| formula | case | theory | remark | result |
|---|---|---|---|---|
| a shorted capacitor of tetragonal (P4mm) BaTiO3 (001) between Ru-ended RuAl(001) electrodes | 16 cation planes thick, ending in TiO2 below and BaO above, CsCl-type RuAl strained to fit the film, abrupt single-domain model, polarized toward the top interface, planes counted from the interface that the polarization points away from | r²SCAN+rVV10 | not checked against measurements; the electrode is strained by up to 5.9% | electronic density of states D(E$_{F}$) in cation layer 1 0.19 per eV per cation; electronic density of states D(E$_{F}$) in cation layer 2 0.012 per eV per cation; electronic density of states D(E$_{F}$) in cation layer 3 0.0093 per eV per cation; electronic density of states D(E$_{F}$) in cation layer 4 0.00019 per eV per cation; electronic density of states D(E$_{F}$) in cation layer 5 0.00086 per eV per cation; electronic density of states D(E$_{F}$) in cation layer 6 1.2e-05 per eV per cation |
| decomposition of adsorbed CH$_{2}$CO to adsorbed CH$_{2}$ and adsorbed CO on the Ru(10-11) surface | - | r²SCAN+rVV10//rev-vdW-DF2 | not checked against measurements | ΔE$_{rxn}$ (species adsorbed separately) -0.55 eV |
| gas-phase reaction AuCl(CNMe) → AuCl + CNMe | CNMe: methyl isocyanide | PBE0-D3(BJ) | this method missed its lab check | bond-breaking enthalpy at 298 K 274.0 kJ/mol; reaction entropy change at 298 K, 1 bar 154 J/(mol K) |
| melt-quenched amorphous InGaZnO$_{4}$ (quench rate 3 K/ps) | O atom (of a hydroxyl; neighbours Zn at 2.02 Å (which has 4 O), In at 2.15 Å (6 O), In at 2.46 Å (6 O); H at 0.969 Å; 0.97 Å from the defect) at interstitial H (charge +1; as a hydroxyl; nearest metals Zn at 2.4 Å, In at 2.6 Å, In at 2.7 Å, In at 2.8 Å and In at 2.8 Å) | HSE06 ΔSCF on r²SCAN geometries | a learned potential made the glass; without the cell's charged background, about 0.2 eV higher per unit of positive charge | O 1s XPS binding energy shift vs. the mean over O atoms in the defect-free film 1.73 eV |
| reaction 3 IrCl(CO)3(g) + 13/2 SiH3N(CH3)2(g) → Ir3Si5(s) + 13/2 CH3NCH2(g) + 3/2 SiCl2(g) + 9 CO(g) + 13 H2(g) | - | rev-vdW-DF2 | this method missed its lab check, putting depositions too far uphill | ΔE$_{el}$ for the reaction 9.35 eV; Gibbs reaction energy at 200 °C, all gases at 1 bar each -5.01 eV; Gibbs reaction energy at 300 °C, all gases at 1 bar each -7.58 eV; Gibbs reaction energy at 400 °C, all gases at 1 bar each -10.15 eV |
| V_O defect in the interface region of a-Al$_{2}$O$_{3}$ on a-In$_{3}$GaZn$_{2}$O$_{8}$ | within a-In$_{3}$GaZn$_{2}$O$_{8}$, 4.2 Å beyond interface 2, first shell of 3 In | HSE06 | one site in one model; a metastable level; the glass itself may hold the carrier; this method missed its lab check | (+1/0) charge transition level above the VBM of amorphous In$_{3}$GaZn$_{2}$O$_{8}$ 1.97 eV; trap depth below the conduction band of amorphous In$_{3}$GaZn$_{2}$O$_{8}$, +1/0 transition 0.29 eV; (+1/0) charge transition level above the VBM of amorphous Al$_{2}$O$_{3}$ 2.45 eV; trap depth below the conduction band of amorphous Al$_{2}$O$_{3}$, +1/0 transition 2.99 eV |
| one Ti atom on free-standing monolayer 1H-MoS2 with two neighbouring empty S columns | - | rev-vdW-DF2 on r²SCAN+rVV10 geometries | the same calculation in r2SCAN+rVV10 missed its lab check | E$_{sheet}$ + E$_{free}$ atom − E$_{sheet}$+atom at the most stable site 5.82 eV; saddle-point energy for passing through, measured from the free-atom limit -3.91 eV; most favourable site energy, adatom on the perfect sheet taken as zero -3.10 eV; E$_{TS}$ for penetration vs. adatom on the pristine sheet -1.20 eV |
| reaction cyclo[CH(SiH2)CHCHCHCH]* → cyclo[CH(SiH)CHCHCHCH]* + H* on Ni/Si-terminated NiSi(010) (axes b < a < c) | - | optB88-vdW//rev-vdW-DF2 | the same calculation in rev-vdW-DF2 missed its lab check | activation energy from the adsorbed reactant 0.28 eV |
| amorphous SiO2 of ordinary density, built by bond switching | one Kr atom, at one cell's lowest site, centred 2.85 Å from the nearest atom of the undisturbed glass, closest contact Kr to O 3.00 Å, at rest | r²SCAN+rVV10 | the glass is a bond-switching model | rigid-host harmonic ω$_{max}$ of the guest 100 cm-1; ω$_{harm}$ of the guest (2nd highest mode, fixed host) 50 cm-1; rigid-host harmonic frequency ω of guest mode 3 (in descending order of frequency) 40 cm-1 |
| β-gallia | sodium on the gallium site, Wyckoff position 4i, 6-fold coordinated by O, average bond length 1.99 Å | r2SCAN | - | Na–O nearest-neighbour bond length for charge 0 2.08 Å; sodium displacement from the lattice site in the 0 charge state 0.14 Å; Na–O nearest-neighbour bond length for charge -1 2.10 Å; sodium displacement from the lattice site in the -1 charge state 0.05 Å; Na–O nearest-neighbour bond length for charge -2 2.10 Å; sodium displacement from the lattice site in the -2 charge state 0.04 Å |
| amorphous In-Ga-Zn oxide (In:Ga:Zn = 3:1:1) | O atom (neighbours In at 2.08 Å (which has 6 O), In at 2.17 Å (5 O), In at 2.18 Å (4 O); 2.82 Å from the defect) at an O vacancy (charge 0; the missing O was bonded to 3 In; nearest metals In at 1.9 Å, In at 1.9 Å, In at 2.0 Å, Ga at 3.5 Å and In at 3.8 Å) | r2SCAN | such values missed their lab check; a learned potential made the glass | C_Q (e²qQ/h) of ¹⁷O 5.28 MHz; asymmetry parameter η of the electric field gradient tensor 0.60 |
| MoO2(acac)2 adsorbed on Mo(111) | acac: acetylacetonate | detailed balance with unit sticking on RPBE//rev-vdW-DF2 | the same calculation in rev-vdW-DF2 missed its lab check on binding energies; some starts fell apart, so it may be short-lived | log10 k$_{des}$ (s⁻¹) at 200 °C -13.9; log10 k$_{des}$ (s⁻¹) at 300 °C -7.5; log10 k$_{des}$ (s⁻¹) at 400 °C -3.1 |